* Cs2MnSe4Si (Fddd): HSE calculated electronic band gap 3.19 eV
* BiMoS (C2/m): r2SCAN+rVV10 mean imaginary part of the interband dielectric function from 800 to 2500 nm 12
* Mg2Pd5Sn (Pbam): r²SCAN Vzz(Mg) 0.35 ×10²¹ V/m², EFG asymmetry (Mg) 0.96, magnitude of CQ(Mg) 1.71 MHz, highest Mg NQR frequency 0.455 MHz, Vzz(Sn) 6.71 ×10²¹ V/m², EFG asymmetry (Sn) 0.53
* H2LaMgP (P4mm): r²SCAN formation energy from the elements -0.83 eV/atom
* Ni2SnZr2 (Cmmm): r²SCAN mean Bader charge on zirconium atoms 1.49 e, mean Bader charge on nickel atoms -1.10 e, mean Bader charge on tin atoms -0.77 e
* BeCa2N2 (I4/mmm): r²SCAN hole effective mass in the ab plane 0.76 m₀, hole effective mass along [001] 15 m₀
* Fe3Pd4Cu (P4/mmm): r²SCAN plasma frequency ωp 6.36 eV, RMS Fermi velocity 5.98 ×10⁵ m/s, interconnect figure of merit ρλ 8.89 ×10⁻¹⁶ Ω m², smallest intraband plasma frequency 5.97 eV, highest plasma frequency ωp in any direction 6.54 eV, ρλ along the most favorable axis 7.50 ×10⁻¹⁶ Ω m²
* Au2CsP2Rb3 (Pm): r2SCAN+rVV10 number of 5p electrons per cesium atom in filled states 5.9, barycentre of the filled part of the Cs 5p band referenced to the valence band edge Ev -9.80 eV, number of 4p electrons per rubidium atom in filled states 6.0, barycentre of the filled part of the Rb 4p band referenced to the valence band edge Ev -12.53 eV, number of 5d electrons per gold atom in filled states 9.7, barycentre of the filled part of the Au 5d band referenced to the valence band edge Ev -4.10 eV
* Cl8Ga2InRb (P-3): r2SCAN+rVV10 shifted to the HSE06 gap RI at 589 nm (polarization ⊥ c) 1.76, RI at 589 nm (along c) 1.80
* LaSiBO5 (P31): r²SCAN mean Bader charge on lanthanum atoms 2.30 e, mean Bader charge on silicon atoms 3.31 e, mean Bader charge on boron atoms 2.44 e, mean Bader charge on oxygen atoms -1.61 e
* In6Mg5Sc (Immm): r²SCAN DOS at EF 0.40 per eV per atom
* Sr2Ca7 (P-62m): r²SCAN average volume of strontium atoms by Bader partitioning 41.3 Å^3, average volume of calcium atoms by Bader partitioning 47.3 Å^3
* Sm3Rh4Sn13 (Pm-3n): r²SCAN (remark: 4f levels left out) calculated band gap including spin-orbit coupling 0.00 eV
* Cl2Cu2Se (C2/c): r²SCAN plasma frequency ωp 2.21 eV, RMS Fermi velocity 2.66 ×10⁵ m/s, interconnect figure of merit ρλ 28.4 ×10⁻¹⁶ Ω m², smallest intraband plasma frequency 1.30 eV, highest plasma frequency ωp in any direction 2.60 eV, ρλ along the most favorable axis 21.4 ×10⁻¹⁶ Ω m²
* Ca4Nb2O9 (P21/c): r²SCAN elastic constant C44 67.2 GPa, elastic constant C55 77.3 GPa, elastic constant C66 64.9 GPa, elastic constant C15 -1.5 GPa, elastic constant C25 5.1 GPa, elastic constant C35 2.9 GPa
* Ac2K3NdSe6 (C2/m): r2SCAN+rVV10 b-axis electron effective mass 0.46 m₀, electron effective mass at 14° from the normal to the ab plane 0.58 m₀, electron effective mass in a direction tilted 14 degrees from the a axis 0.74 m₀
* Co5Ni (Amm2): r²SCAN μ_0M_s 1.75 T, spin polarization ratio at the Fermi level -67 %
* BiDySe4Tl2 (P2/m): r2SCAN+rVV10 Vzz(Bi) 5.83 ×10²¹ V/m², EFG asymmetry (Bi) 0.45, magnitude of CQ(Bi) 59.5 MHz, highest Bi NQR frequency 9.75 MHz
* PTiV (Pnma): r²SCAN shear modulus G 126 GPa, tensile modulus 311 GPa, Poisson's ratio 0.24, mass density 5.34 g/cc, hydrostatic bulk modulus 196 GPa, elastic anisotropy (universal index) 0.25
* C8H24Br2N4 (P21/c): r2SCAN+rVV10 mean Bader charge on carbon atoms 0.25 e, mean Bader charge on hydrogen atoms 0.17 e, mean Bader charge on nitrogen atoms -1.14 e, mean Bader charge on bromine atoms -0.74 e
* Sc2AgIn (P4/mmm): r²SCAN mean Bader charge on scandium atoms 1.48 e, mean Bader charge on silver atoms -1.46 e, mean Bader charge on indium atoms -1.49 e
* NaO8Pa2U (F222): r²SCAN number of 6d electrons per protactinium atom in filled states 1.5, barycentre of the filled part of the Pa 6d band referenced to the valence band edge Ev -5.08 eV, number of 5f electrons per protactinium atom in filled states 1.5, barycentre of the filled part of the Pa 5f band referenced to the valence band edge Ev -3.46 eV, number of 6d electrons per uranium atom in filled states 1.5, barycentre of the filled part of the U 6d band referenced to the valence band edge Ev -5.04 eV
* IrO3 (R-3c): r²SCAN shear modulus G 102 GPa, tensile modulus 244 GPa, Poisson's ratio 0.19, mass density 9.37 g/cc, hydrostatic bulk modulus 130 GPa, elastic anisotropy (universal index) 1.5
* ScZrNiZn (F-43m): r²SCAN reflectance at 450 nm 45 %, reflectance at 550 nm 43 %, reflectance at 633 nm 38 %, reflectance at 650 nm 39 %